| formula | symmetry | case | theory | remark | principal ²⁹Si hyperfine value (smallest in size) [MHz] | principal ²⁹Si hyperfine value (middle in size) [MHz] | principal ²⁹Si hyperfine value (largest in size) [MHz] |
|---|---|---|---|---|---|---|---|
| 4H-SiC | P63mc | Si on C's site next to interstitial O, 4H polytype, charge +1, spin 1/2, on the quasi-cubic site of C, about C1 symmetry, nucleus: Si with 1 O at 1.63 Å and 3 Si at 2.12 to 2.28 Å, part of the defect and with the most spin | hybrid DFT (HSE06) | this charge is never the stable one; the isotropic part lacks core polarization | -3.54 | -6.37 | -168 |